DFT results

We ran GGA-PBEsol on a (111) slab of BaBi3 intermetallic in Pm-3m (5.8-Å-thick slab) and found that its work function is 3.27 eV.